Fe-Ir compound Fe3Ir (space group R-3m), (0001) face, thickness t = 5.1 Å | DFT-PBEsol | average nearest-neighbor distance ⟨dNN⟩: 2.382 angstrom | geometric slab thickness excluding atomic radii: 3.707 angstrom | separation of the closest pair of atoms: 2.358 angstrom